{"formula": "ReSTe", "case": "sheet", "xc": "r2SCAN", "computed band gap [eV]": 0.00}
{"formula": "orthorhombic NaOH", "case": "(001) in-plane biaxial strain of +3%", "xc": "HSE06@PBE", "computed band gap [eV]": 4.60}